Computed values

At the r2SCAN+rVV10 level, a surface Mo atom (bonded to 10 Mo, and to C and O of the adsorbate; 0.1 Å above the adsorbate-free surface's top heavy atom) beside intact adsorbed acetone on Mo(110) (clean surface) (coverage 0.89 per nm²) shows a shortest Mo–Mo bond of 2.71 Å, a maximum Mo–Mo bond length of 3.16 Å, an interatomic distance of the Mo-C bond (substrate to adsorbate) of 2.17 Å and an interatomic distance of the Mo-O bond (substrate to adsorbate) of 2.24 Å.